Formula	System	Theory	Remark	Quadrupole coupling C_Q of ¹⁷O [MHz]
InGaZnO4 in a low-density amorphous state at 4.75 g/cm³	O atom (bonded to 2 Ga and 1 Zn; 2.88 Å from the defect) at an O vacancy holding one H (charge +1; as H on metal; the missing O was bonded to 2 In and 1 Ga; nearest metals Ga at 1.9 Å, In at 2.4 Å, In at 2.9 Å, Zn at 3.3 Å and Zn at 4.0 Å)	HSE06 on r²SCAN geometries	such values missed their lab check; a learned potential made the glass	4.72